{"compound": "AlB2N2P", "space_group": "No. 119", "method": "revTPSS", "mean atomic volume [Å³ per atom]": 9.4}
{"compound": "CsCl-type IrAl", "system": "P = 10 GPa", "method": "PET-OMAD-S (machine-learned potential)", "mean atomic volume [Å³ per atom]": 12.8}